Computed values

compound	symmetry	theory	remark	result
monoclinic B2 O5 Sr1 Zn1	No. 5	r²SCAN	-	ΔEf -2.61 eV per atom
tetragonal Ag2 Ba1 F8 Pb1	No. 82	r2SCAN + spin-orbit coupling	-	spin-orbit-induced spin splitting in the valence band 4 meV; k-linear spin-splitting coefficient of the valence band 0.07 eV Å; spin splitting of the conduction band 0.00 meV
tetragonal Ag1 Au3 Sc2	No. 99	r²SCAN	-	total DOS at the Fermi energy calculated with SOC 0.32 per eV per atom
tetragonal Nb4 Rh5 Zn1	No. 123	r²SCAN	-	stiffness coefficient c11 344 GPa; stiffness coefficient c12 144 GPa; stiffness coefficient c13 184 GPa; stiffness coefficient c33 332 GPa; stiffness coefficient c44 105 GPa; stiffness coefficient c66 46.0 GPa
MgNb2Pt9	P4/mmm	r²SCAN	-	L* 81; redness (a*) 0.00; b* -4; chroma (C*ab) 4
monoclinic Cu1 H4 O6 P2	No. 14	HSE	-	calculated smallest direct band-gap energy Eg,dir 4.47 eV
tetragonal Al2 In1 Mg9	No. 123	r²SCAN	-	real permittivity ε′ at 633 nm -28; ε″(633 nm) 19
monoclinic Ge2 Sb1 Ti8	No. 12	r²SCAN	metallic, and in good metals electrons carry most of the heat	Pugh's ratio B/G 2.22; P-wave velocity VP 5.78 km s⁻¹; transverse acoustic velocity 3.06 km s⁻¹; average sound speed v_avg 3.42 km s⁻¹; Debye temperature (ΘD) 397 K; minimum lattice thermal conductivity κ_min 1.0 W/(m K)
orthorhombic Ge6 Ti5 Zr5	No. 38	r²SCAN	-	bulk modulus K 135 GPa
Gd4CCl6	Pbam	r2SCAN+rVV10	-	ΔEf -2.15 eV per atom
rhombohedral Fe1 O8 V3 Zn2	No. 166	r2SCAN+U	-	electron density-of-states effective mass 8.1 m_e; conduction band effective density of states Nc at room temperature 5.8e+20 cm^-3; separation between the lowest conduction band and the next one of the same spin 0.05 eV; energy offset to the CBM of the other spin channel 0.91 eV; hole mass 4.0 m_e; hole DOS mass mdh 8.6 m_e
SrCa2PbS4	Imma	r2SCAN+rVV10 shifted to the HSE06 gap	-	n(0) 2.39; high-frequency relative permittivity 5.72; refractive index at a wavelength of 589 nm 2.53; long-wavelength birefringence 0.011; Δn at 589 nm 0.015; νd 13